Relaxed structures from a DFT study of the reaction Cl* + H* → HCl(g) (recombinative desorption) at neighbouring atoms of two dimers in one row (Ge-Cl and Ge-H) on otherwise H-covered Ge(001)-2×1, strained by −1.5% in its plane

They can include metastable forms and reference structures, such as a clean host or a free molecule. Learned potentials proposed many of the starting structures, and made any amorphous part.

A slab (ClGe112H47), relaxed in r2SCAN+rVV10 with the first 64 atoms held:
160
Lattice="15.761 0 0 0 15.761 0 0 0 25" pbc="T T F"
H 1.97 0.81 6
H 5.91 0.81 6
H 9.851 0.81 6
H 13.791 0.81 6
H 1.97 3.13 6
H 5.91 3.13 6
H 9.851 3.13 6
H 13.791 3.13 6
H 1.97 4.751 6
H 5.91 4.751 6
H 9.851 4.751 6
H 13.791 4.751 6
H 1.97 7.07 6
H 5.91 7.07 6
H 9.851 7.07 6
H 13.791 7.07 6
H 1.97 8.691 6
H 5.91 8.691 6
H 9.851 8.691 6
H 13.791 8.691 6
H 1.97 11.01 6
H 5.91 11.01 6
H 9.851 11.01 6
H 13.791 11.01 6
H 1.97 12.631 6
H 5.91 12.631 6
H 9.851 12.631 6
H 13.791 12.631 6
H 1.97 14.951 6
H 5.91 14.951 6
H 9.851 14.951 6
H 13.791 14.951 6
Ge 1.97 1.97 7.013
Ge 5.91 1.97 7.013
Ge 9.851 1.97 7.013
Ge 13.791 1.97 7.013
Ge 1.97 5.91 7.013
Ge 5.91 5.91 7.013
Ge 9.851 5.91 7.013
Ge 13.791 5.91 7.013
Ge 1.97 9.851 7.013
Ge 5.91 9.851 7.013
Ge 9.851 9.851 7.013
Ge 13.791 9.851 7.013
Ge 1.97 13.791 7.013
Ge 5.91 13.791 7.013
Ge 9.851 13.791 7.013
Ge 13.791 13.791 7.013
Ge 0 1.97 8.442
Ge 3.94 1.97 8.442
Ge 7.88 1.97 8.442
Ge 11.821 1.97 8.442
Ge 0 5.91 8.442
Ge 3.94 5.91 8.442
Ge 7.88 5.91 8.442
Ge 11.821 5.91 8.442
Ge 0 9.851 8.442
Ge 3.94 9.851 8.442
Ge 7.88 9.851 8.442
Ge 11.821 9.851 8.442
Ge 0 13.791 8.442
Ge 3.94 13.791 8.442
Ge 7.88 13.791 8.442
Ge 11.821 13.791 8.442
Ge 3.971 0 9.866
Ge 7.85 0 9.866
Ge 11.851 0 9.866
Ge 15.731 0 9.866
Ge 3.968 3.939 9.864
Ge 7.85 3.941 9.866
Ge 11.852 3.94 9.865
Ge 15.731 3.94 9.865
Ge 3.969 7.88 9.865
Ge 7.85 7.881 9.865
Ge 11.852 7.88 9.866
Ge 15.731 7.881 9.866
Ge 3.968 11.821 9.864
Ge 7.85 11.821 9.866
Ge 11.852 11.82 9.865
Ge 15.731 11.821 9.865
Ge 1.97 0 11.214
Ge 9.851 0 11.215
Ge 1.97 3.94 11.214
Ge 9.851 3.939 11.213
Ge 1.97 7.88 11.215
Ge 9.851 7.88 11.213
Ge 1.97 11.821 11.215
Ge 9.851 11.822 11.213
Ge 5.911 0 11.374
Ge 13.791 0 11.373
Ge 5.907 3.936 11.369
Ge 13.792 3.939 11.372
Ge 5.91 7.88 11.371
Ge 13.792 7.88 11.375
Ge 5.907 11.825 11.369
Ge 13.792 11.822 11.372
Ge 1.97 1.97 12.596
Ge 9.851 1.97 12.598
Ge 1.971 5.91 12.597
Ge 9.854 5.911 12.597
Ge 9.854 9.85 12.598
Ge 1.971 9.851 12.597
Ge 1.97 13.791 12.596
Ge 9.851 13.79 12.598
Ge 5.91 1.97 12.847
Ge 13.792 1.97 12.847
Ge 5.899 5.907 12.839
Ge 13.795 5.908 12.846
Ge 5.899 9.854 12.839
Ge 13.796 9.853 12.846
Ge 5.91 13.791 12.848
Ge 13.792 13.791 12.847
Ge 7.975 5.882 14.149
Ge 7.975 9.879 14.149
Ge 0.107 1.97 14.16
Ge 3.833 1.97 14.16
Ge 7.987 1.971 14.161
Ge 11.715 1.97 14.161
Ge 0.109 5.911 14.161
Ge 3.831 5.911 14.164
Ge 11.721 5.905 14.162
Ge 3.832 9.85 14.164
Ge 0.109 9.85 14.161
Ge 11.721 9.856 14.162
Ge 0.107 13.791 14.16
Ge 3.833 13.79 14.161
Ge 7.987 13.79 14.161
Ge 11.715 13.791 14.161
Ge 0.727 0 15.443
Ge 3.215 0 15.444
Ge 8.606 0 15.444
Ge 11.094 0 15.444
Ge 0.727 3.94 15.444
Ge 3.215 3.94 15.446
Ge 11.096 3.938 15.449
Ge 0.73 7.881 15.444
Ge 8.627 7.88 15.375
Ge 11.122 7.881 15.444
Ge 0.727 11.821 15.444
Ge 3.215 11.821 15.446
Ge 11.095 11.823 15.449
Ge 8.608 3.934 15.455
Ge 3.219 7.881 15.45
Ge 8.608 11.827 15.455
H 0.168 0 16.875
H 3.773 0.001 16.876
H 8.049 -0.001 16.876
H 11.653 0 16.876
H 0.167 3.939 16.876
H 3.773 3.94 16.877
H 8.043 3.941 16.882
H 11.655 3.94 16.88
H 0.168 7.88 16.875
H 3.777 7.881 16.881
H 11.625 7.881 16.894
H 0.168 11.82 16.876
H 3.774 11.822 16.877
H 8.042 11.82 16.882
H 11.655 11.822 16.88
Cl 7.817 7.88 17.413

A slab (Ge112H46), relaxed in r2SCAN+rVV10 with the first 64 atoms held:
158
Lattice="15.761 0 0 0 15.761 0 0 0 25" pbc="T T F"
H 1.97 0.81 6
H 5.91 0.81 6
H 9.851 0.81 6
H 13.791 0.81 6
H 1.97 3.13 6
H 5.91 3.13 6
H 9.851 3.13 6
H 13.791 3.13 6
H 1.97 4.751 6
H 5.91 4.751 6
H 9.851 4.751 6
H 13.791 4.751 6
H 1.97 7.07 6
H 5.91 7.07 6
H 9.851 7.07 6
H 13.791 7.07 6
H 1.97 8.691 6
H 5.91 8.691 6
H 9.851 8.691 6
H 13.791 8.691 6
H 1.97 11.01 6
H 5.91 11.01 6
H 9.851 11.01 6
H 13.791 11.01 6
H 1.97 12.631 6
H 5.91 12.631 6
H 9.851 12.631 6
H 13.791 12.631 6
H 1.97 14.951 6
H 5.91 14.951 6
H 9.851 14.951 6
H 13.791 14.951 6
Ge 1.97 1.97 7.013
Ge 5.91 1.97 7.013
Ge 9.851 1.97 7.013
Ge 13.791 1.97 7.013
Ge 1.97 5.91 7.013
Ge 5.91 5.91 7.013
Ge 9.851 5.91 7.013
Ge 13.791 5.91 7.013
Ge 1.97 9.851 7.013
Ge 5.91 9.851 7.013
Ge 9.851 9.851 7.013
Ge 13.791 9.851 7.013
Ge 1.97 13.791 7.013
Ge 5.91 13.791 7.013
Ge 9.851 13.791 7.013
Ge 13.791 13.791 7.013
Ge 0 1.97 8.442
Ge 3.94 1.97 8.442
Ge 7.88 1.97 8.442
Ge 11.821 1.97 8.442
Ge 0 5.91 8.442
Ge 3.94 5.91 8.442
Ge 7.88 5.91 8.442
Ge 11.821 5.91 8.442
Ge 0 9.851 8.442
Ge 3.94 9.851 8.442
Ge 7.88 9.851 8.442
Ge 11.821 9.851 8.442
Ge 0 13.791 8.442
Ge 3.94 13.791 8.442
Ge 7.88 13.791 8.442
Ge 11.821 13.791 8.442
Ge 3.977 -0.001 9.869
Ge 7.851 0 9.868
Ge 11.85 -0.001 9.869
Ge 15.731 0 9.866
Ge 3.964 3.938 9.858
Ge 7.846 3.94 9.861
Ge 11.857 3.941 9.863
Ge 15.734 3.939 9.862
Ge 3.973 7.883 9.864
Ge 7.852 7.883 9.865
Ge 11.862 7.883 9.865
Ge 15.734 7.882 9.864
Ge 3.966 11.823 9.862
Ge 7.841 11.818 9.871
Ge 11.839 11.812 9.88
Ge 15.727 11.822 9.864
Ge 1.973 -0.001 11.21
Ge 1.97 3.939 11.213
Ge 9.849 3.915 11.202
Ge 1.974 7.884 11.213
Ge 9.857 7.888 11.21
Ge 1.967 11.826 11.209
Ge 9.829 11.819 11.241
Ge 9.85 15.74 11.218
Ge 5.901 3.929 11.357
Ge 13.799 3.934 11.368
Ge 5.915 7.897 11.371
Ge 13.799 7.89 11.376
Ge 5.897 11.844 11.372
Ge 13.792 11.831 11.373
Ge 5.917 15.752 11.381
Ge 13.792 15.756 11.373
Ge 1.973 1.968 12.594
Ge 9.853 1.957 12.595
Ge 1.975 5.911 12.591
Ge 9.885 5.905 12.567
Ge 1.974 9.857 12.591
Ge 1.974 13.793 12.596
Ge 9.836 13.784 12.626
Ge 9.879 9.823 12.653
Ge 5.913 1.971 12.842
Ge 13.794 1.967 12.844
Ge 5.886 5.907 12.809
Ge 13.816 5.907 12.83
Ge 5.913 9.872 12.84
Ge 13.804 9.865 12.847
Ge 5.952 13.795 12.875
Ge 13.778 13.793 12.857
Ge 7.961 5.881 14.109
Ge 11.747 5.897 14.142
Ge 3.847 13.793 14.149
Ge 0.11 1.968 14.158
Ge 3.837 1.967 14.156
Ge 7.989 1.967 14.157
Ge 11.718 1.956 14.156
Ge 0.118 5.912 14.159
Ge 3.834 5.91 14.157
Ge 0.117 9.859 14.158
Ge 3.838 9.864 14.152
Ge 11.76 9.934 14.203
Ge 7.936 10.116 14.226
Ge 8.011 13.691 14.227
Ge 0.106 13.792 14.155
Ge 11.706 13.765 14.177
Ge 8.704 7.984 15.023
Ge 0.731 3.939 15.439
Ge 3.219 3.938 15.438
Ge 8.634 3.945 15.43
Ge 11.119 3.939 15.432
Ge 0.737 7.886 15.436
Ge 3.226 7.889 15.431
Ge 11.171 7.899 15.387
Ge 0.734 11.828 15.443
Ge 3.222 11.831 15.44
Ge 8.59 15.74 15.425
Ge 0.731 15.759 15.44
Ge 3.219 15.757 15.438
Ge 11.082 15.752 15.438
Ge 10.998 11.849 15.51
Ge 8.456 11.884 15.905
H 0.173 0.002 16.873
H 3.776 0.003 16.871
H 8.062 0.032 16.869
H 11.646 0.014 16.868
H 0.175 3.943 16.873
H 3.778 3.944 16.87
H 8.055 3.994 16.853
H 11.661 3.956 16.87
H 11.497 7.841 16.888
H 0.185 7.881 16.871
H 3.783 7.884 16.864
H 0.174 11.821 16.874
H 3.783 11.823 16.871
H 11.764 11.843 16.85

A slab (Ge112H46), relaxed in r2SCAN+rVV10 with the first 64 atoms held:
158
Lattice="15.761 0 0 0 15.761 0 0 0 25" pbc="T T F"
H 1.97 0.81 6
H 5.91 0.81 6
H 9.851 0.81 6
H 13.791 0.81 6
H 1.97 3.13 6
H 5.91 3.13 6
H 9.851 3.13 6
H 13.791 3.13 6
H 1.97 4.751 6
H 5.91 4.751 6
H 9.851 4.751 6
H 13.791 4.751 6
H 1.97 7.07 6
H 5.91 7.07 6
H 9.851 7.07 6
H 13.791 7.07 6
H 1.97 8.691 6
H 5.91 8.691 6
H 9.851 8.691 6
H 13.791 8.691 6
H 1.97 11.01 6
H 5.91 11.01 6
H 9.851 11.01 6
H 13.791 11.01 6
H 1.97 12.631 6
H 5.91 12.631 6
H 9.851 12.631 6
H 13.791 12.631 6
H 1.97 14.951 6
H 5.91 14.951 6
H 9.851 14.951 6
H 13.791 14.951 6
Ge 1.97 1.97 7.013
Ge 5.91 1.97 7.013
Ge 9.851 1.97 7.013
Ge 13.791 1.97 7.013
Ge 1.97 5.91 7.013
Ge 5.91 5.91 7.013
Ge 9.851 5.91 7.013
Ge 13.791 5.91 7.013
Ge 1.97 9.851 7.013
Ge 5.91 9.851 7.013
Ge 9.851 9.851 7.013
Ge 13.791 9.851 7.013
Ge 1.97 13.791 7.013
Ge 5.91 13.791 7.013
Ge 9.851 13.791 7.013
Ge 13.791 13.791 7.013
Ge 0 1.97 8.442
Ge 3.94 1.97 8.442
Ge 7.88 1.97 8.442
Ge 11.821 1.97 8.442
Ge 0 5.91 8.442
Ge 3.94 5.91 8.442
Ge 7.88 5.91 8.442
Ge 11.821 5.91 8.442
Ge 0 9.851 8.442
Ge 3.94 9.851 8.442
Ge 7.88 9.851 8.442
Ge 11.821 9.851 8.442
Ge 0 13.791 8.442
Ge 3.94 13.791 8.442
Ge 7.88 13.791 8.442
Ge 11.821 13.791 8.442
Ge 3.964 0.001 9.858
Ge 7.846 0 9.861
Ge 11.858 -0.001 9.863
Ge 15.734 0.001 9.862
Ge 3.977 3.941 9.869
Ge 7.851 3.94 9.868
Ge 11.85 3.941 9.869
Ge 15.731 3.94 9.866
Ge 3.966 7.878 9.862
Ge 7.84 7.884 9.872
Ge 11.839 7.89 9.88
Ge 15.727 7.879 9.864
Ge 3.973 11.818 9.864
Ge 7.852 11.819 9.865
Ge 11.864 11.818 9.865
Ge 15.735 11.819 9.864
Ge 1.97 0.002 11.214
Ge 9.85 0.028 11.2
Ge 1.972 3.941 11.211
Ge 9.849 3.962 11.218
Ge 1.967 7.874 11.21
Ge 9.828 7.884 11.241
Ge 1.974 11.817 11.214
Ge 9.858 11.815 11.209
Ge 5.901 0.012 11.357
Ge 13.8 0.006 11.368
Ge 5.917 3.949 11.381
Ge 13.792 3.945 11.373
Ge 5.897 7.856 11.372
Ge 13.792 7.869 11.373
Ge 5.916 11.804 11.371
Ge 13.8 11.811 11.376
Ge 1.973 1.972 12.595
Ge 9.853 1.985 12.595
Ge 1.974 5.908 12.597
Ge 9.836 5.918 12.626
Ge 1.974 9.844 12.592
Ge 1.976 13.79 12.591
Ge 9.888 13.798 12.565
Ge 9.878 9.882 12.654
Ge 5.913 1.969 12.843
Ge 13.795 1.973 12.844
Ge 5.912 9.829 12.84
Ge 13.806 9.835 12.846
Ge 5.885 13.794 12.808
Ge 13.818 13.793 12.83
Ge 5.951 5.905 12.875
Ge 13.779 5.908 12.857
Ge 7.963 13.818 14.104
Ge 11.748 13.805 14.14
Ge 0.11 1.972 14.159
Ge 3.837 1.973 14.157
Ge 7.989 1.97 14.157
Ge 11.718 1.984 14.156
Ge 0.106 5.909 14.157
Ge 3.847 5.907 14.15
Ge 11.706 5.935 14.177
Ge 8.01 6.005 14.227
Ge 7.934 9.579 14.228
Ge 0.118 9.842 14.16
Ge 3.837 9.837 14.153
Ge 11.761 9.766 14.203
Ge 0.119 13.789 14.159
Ge 3.835 13.791 14.158
Ge 8.707 11.713 15.012
Ge 0.731 0.001 15.441
Ge 3.219 0.003 15.44
Ge 11.119 0.001 15.432
Ge 0.73 3.941 15.442
Ge 3.218 3.944 15.44
Ge 11.083 3.948 15.439
Ge 8.591 3.957 15.426
Ge 0.734 7.873 15.445
Ge 3.221 7.87 15.442
Ge 0.737 11.815 15.437
Ge 3.227 11.812 15.432
Ge 11.174 11.802 15.385
Ge 8.635 15.752 15.429
Ge 11 7.851 15.51
Ge 8.457 7.81 15.905
H 0.172 3.936 16.874
H 3.776 3.938 16.872
H 8.061 3.906 16.871
H 11.647 3.927 16.869
H 0.175 7.878 16.876
H 3.783 7.88 16.872
H 11.765 7.86 16.851
H 0.186 11.819 16.872
H 3.784 11.817 16.865
H 11.494 11.862 16.887
H 8.054 15.702 16.851
H 11.662 15.746 16.87
H 0.175 15.756 16.874
H 3.778 15.758 16.872

A slab (Ge112H48), relaxed in r2SCAN+rVV10 with the first 64 atoms held:
160
Lattice="15.761 0 0 0 15.761 0 0 0 25" pbc="T T F"
H 1.97 0.81 6
H 5.91 0.81 6
H 9.851 0.81 6
H 13.791 0.81 6
H 1.97 3.13 6
H 5.91 3.13 6
H 9.851 3.13 6
H 13.791 3.13 6
H 1.97 4.751 6
H 5.91 4.751 6
H 9.851 4.751 6
H 13.791 4.751 6
H 1.97 7.07 6
H 5.91 7.07 6
H 9.851 7.07 6
H 13.791 7.07 6
H 1.97 8.691 6
H 5.91 8.691 6
H 9.851 8.691 6
H 13.791 8.691 6
H 1.97 11.01 6
H 5.91 11.01 6
H 9.851 11.01 6
H 13.791 11.01 6
H 1.97 12.631 6
H 5.91 12.631 6
H 9.851 12.631 6
H 13.791 12.631 6
H 1.97 14.951 6
H 5.91 14.951 6
H 9.851 14.951 6
H 13.791 14.951 6
Ge 1.97 1.97 7.013
Ge 5.91 1.97 7.013
Ge 9.851 1.97 7.013
Ge 13.791 1.97 7.013
Ge 1.97 5.91 7.013
Ge 5.91 5.91 7.013
Ge 9.851 5.91 7.013
Ge 13.791 5.91 7.013
Ge 1.97 9.851 7.013
Ge 5.91 9.851 7.013
Ge 9.851 9.851 7.013
Ge 13.791 9.851 7.013
Ge 1.97 13.791 7.013
Ge 5.91 13.791 7.013
Ge 9.851 13.791 7.013
Ge 13.791 13.791 7.013
Ge 0 1.97 8.442
Ge 3.94 1.97 8.442
Ge 7.88 1.97 8.442
Ge 11.821 1.97 8.442
Ge 0 5.91 8.442
Ge 3.94 5.91 8.442
Ge 7.88 5.91 8.442
Ge 11.821 5.91 8.442
Ge 0 9.851 8.442
Ge 3.94 9.851 8.442
Ge 7.88 9.851 8.442
Ge 11.821 9.851 8.442
Ge 0 13.791 8.442
Ge 3.94 13.791 8.442
Ge 7.88 13.791 8.442
Ge 11.821 13.791 8.442
Ge 3.97 0 9.865
Ge 7.85 0 9.865
Ge 11.851 0 9.865
Ge 15.731 0 9.865
Ge 3.97 3.94 9.865
Ge 7.85 3.94 9.865
Ge 11.851 3.94 9.865
Ge 15.731 3.94 9.865
Ge 3.971 7.88 9.865
Ge 7.85 7.881 9.865
Ge 11.851 7.88 9.865
Ge 15.731 7.881 9.865
Ge 3.97 11.821 9.865
Ge 7.85 11.821 9.865
Ge 11.851 11.821 9.865
Ge 15.73 11.821 9.865
Ge 1.97 0 11.213
Ge 9.851 0 11.213
Ge 1.97 3.94 11.213
Ge 9.851 3.94 11.213
Ge 1.97 7.88 11.213
Ge 9.851 7.88 11.213
Ge 1.97 11.821 11.213
Ge 9.851 11.821 11.213
Ge 5.91 0 11.372
Ge 13.791 0 11.372
Ge 5.91 3.94 11.372
Ge 13.791 3.94 11.372
Ge 5.911 7.88 11.372
Ge 13.791 7.881 11.372
Ge 5.91 11.821 11.372
Ge 13.791 11.821 11.372
Ge 1.97 1.97 12.595
Ge 9.851 1.97 12.596
Ge 1.97 5.91 12.596
Ge 9.851 5.91 12.595
Ge 1.97 9.851 12.595
Ge 9.851 9.85 12.596
Ge 1.97 13.791 12.596
Ge 9.85 13.791 12.595
Ge 5.91 1.97 12.845
Ge 13.791 1.97 12.845
Ge 5.91 5.91 12.845
Ge 13.791 5.911 12.845
Ge 5.91 9.851 12.845
Ge 13.791 9.85 12.845
Ge 5.91 13.791 12.845
Ge 13.791 13.791 12.845
Ge 0.107 1.97 14.159
Ge 3.834 1.97 14.159
Ge 7.987 1.97 14.159
Ge 11.714 1.97 14.159
Ge 0.107 5.911 14.159
Ge 3.834 5.91 14.159
Ge 7.987 5.91 14.158
Ge 11.714 5.91 14.159
Ge 0.107 9.851 14.159
Ge 3.834 9.85 14.159
Ge 7.987 9.851 14.159
Ge 11.714 9.851 14.159
Ge 0.106 13.791 14.159
Ge 3.834 13.791 14.159
Ge 7.987 13.791 14.159
Ge 11.714 13.791 14.159
Ge 0.726 0 15.442
Ge 3.214 0 15.442
Ge 8.607 0 15.442
Ge 11.095 0 15.442
Ge 0.726 3.94 15.442
Ge 3.214 3.94 15.442
Ge 8.606 3.94 15.442
Ge 11.095 3.94 15.442
Ge 0.726 7.881 15.442
Ge 3.215 7.88 15.442
Ge 8.607 7.88 15.441
Ge 11.095 7.88 15.443
Ge 0.726 11.821 15.442
Ge 3.214 11.821 15.442
Ge 8.606 11.821 15.442
Ge 11.094 11.821 15.442
H 0.169 0 16.875
H 3.772 0.001 16.875
H 8.049 -0.001 16.875
H 11.653 0 16.875
H 0.169 3.94 16.875
H 3.772 3.94 16.875
H 8.049 3.94 16.875
H 11.652 3.941 16.875
H 0.169 7.88 16.875
H 3.772 7.881 16.875
H 8.05 7.879 16.874
H 11.652 7.88 16.876
H 0.169 11.82 16.875
H 3.772 11.821 16.875
H 8.049 11.82 16.875
H 11.652 11.822 16.874

A slab (Ge112H46), relaxed in r2SCAN+rVV10 with the first 64 atoms held:
158
Lattice="15.761 0 0 0 15.761 0 0 0 25" pbc="T T F"
H 1.97 0.81 6
H 5.91 0.81 6
H 9.851 0.81 6
H 13.791 0.81 6
H 1.97 3.13 6
H 5.91 3.13 6
H 9.851 3.13 6
H 13.791 3.13 6
H 1.97 4.751 6
H 5.91 4.751 6
H 9.851 4.751 6
H 13.791 4.751 6
H 1.97 7.07 6
H 5.91 7.07 6
H 9.851 7.07 6
H 13.791 7.07 6
H 1.97 8.691 6
H 5.91 8.691 6
H 9.851 8.691 6
H 13.791 8.691 6
H 1.97 11.01 6
H 5.91 11.01 6
H 9.851 11.01 6
H 13.791 11.01 6
H 1.97 12.631 6
H 5.91 12.631 6
H 9.851 12.631 6
H 13.791 12.631 6
H 1.97 14.951 6
H 5.91 14.951 6
H 9.851 14.951 6
H 13.791 14.951 6
Ge 1.97 1.97 7.013
Ge 5.91 1.97 7.013
Ge 9.851 1.97 7.013
Ge 13.791 1.97 7.013
Ge 1.97 5.91 7.013
Ge 5.91 5.91 7.013
Ge 9.851 5.91 7.013
Ge 13.791 5.91 7.013
Ge 1.97 9.851 7.013
Ge 5.91 9.851 7.013
Ge 9.851 9.851 7.013
Ge 13.791 9.851 7.013
Ge 1.97 13.791 7.013
Ge 5.91 13.791 7.013
Ge 9.851 13.791 7.013
Ge 13.791 13.791 7.013
Ge 0 1.97 8.442
Ge 3.94 1.97 8.442
Ge 7.88 1.97 8.442
Ge 11.821 1.97 8.442
Ge 0 5.91 8.442
Ge 3.94 5.91 8.442
Ge 7.88 5.91 8.442
Ge 11.821 5.91 8.442
Ge 0 9.851 8.442
Ge 3.94 9.851 8.442
Ge 7.88 9.851 8.442
Ge 11.821 9.851 8.442
Ge 0 13.791 8.442
Ge 3.94 13.791 8.442
Ge 7.88 13.791 8.442
Ge 11.821 13.791 8.442
Ge 3.97 0 9.864
Ge 7.85 0 9.865
Ge 11.852 -0.001 9.865
Ge 15.731 0.001 9.864
Ge 3.97 3.94 9.864
Ge 7.85 3.941 9.865
Ge 11.852 3.94 9.865
Ge 15.731 3.94 9.864
Ge 3.971 7.88 9.864
Ge 7.851 7.882 9.868
Ge 11.849 7.882 9.87
Ge 15.73 7.88 9.865
Ge 3.971 11.821 9.864
Ge 7.85 11.82 9.868
Ge 11.849 11.819 9.87
Ge 15.73 11.821 9.865
Ge 1.97 0 11.212
Ge 9.851 0.001 11.212
Ge 1.97 3.94 11.212
Ge 9.851 3.94 11.211
Ge 1.97 7.88 11.212
Ge 9.847 7.885 11.225
Ge 1.97 11.821 11.212
Ge 9.847 11.817 11.225
Ge 5.909 0.001 11.369
Ge 13.794 0.001 11.37
Ge 5.909 3.939 11.369
Ge 13.793 3.939 11.37
Ge 5.909 7.88 11.372
Ge 13.793 7.879 11.373
Ge 5.909 11.821 11.372
Ge 13.793 11.822 11.373
Ge 1.97 1.97 12.594
Ge 9.851 1.97 12.592
Ge 1.97 5.91 12.594
Ge 9.855 5.913 12.598
Ge 1.973 9.851 12.593
Ge 9.873 9.851 12.629
Ge 1.971 13.791 12.594
Ge 9.856 13.788 12.599
Ge 5.911 1.97 12.843
Ge 13.791 1.97 12.845
Ge 5.908 5.908 12.841
Ge 13.793 5.907 12.844
Ge 5.907 9.851 12.844
Ge 13.801 9.851 12.845
Ge 5.91 13.793 12.842
Ge 13.794 13.795 12.844
Ge 0.108 1.97 14.158
Ge 3.835 1.97 14.157
Ge 7.988 1.97 14.153
Ge 11.714 1.97 14.157
Ge 0.108 5.91 14.158
Ge 3.834 5.909 14.156
Ge 7.978 5.914 14.159
Ge 11.722 5.908 14.16
Ge 0.113 9.851 14.158
Ge 3.834 9.85 14.157
Ge 7.963 9.851 14.183
Ge 11.748 9.851 14.185
Ge 0.108 13.792 14.157
Ge 3.835 13.792 14.156
Ge 7.979 13.786 14.159
Ge 11.723 13.793 14.16
Ge 0.728 0 15.44
Ge 3.216 0 15.44
Ge 8.603 0 15.434
Ge 11.091 0.001 15.44
Ge 0.728 3.94 15.44
Ge 3.216 3.94 15.44
Ge 8.603 3.94 15.434
Ge 11.09 3.939 15.44
Ge 0.73 7.88 15.44
Ge 3.218 7.879 15.439
Ge 11.1 7.876 15.442
Ge 0.73 11.822 15.44
Ge 3.218 11.822 15.439
Ge 11.1 11.827 15.443
Ge 8.59 7.877 15.469
Ge 8.589 11.824 15.473
H 0.17 -0.001 16.873
H 3.775 0 16.872
H 8.044 0.004 16.866
H 11.647 0.004 16.873
H 0.17 3.94 16.873
H 3.775 3.941 16.872
H 8.044 3.936 16.866
H 11.646 3.939 16.874
H 0.172 7.88 16.873
H 3.778 7.88 16.871
H 11.659 7.861 16.875
H 0.172 11.82 16.872
H 3.778 11.822 16.871
H 11.664 11.841 16.874
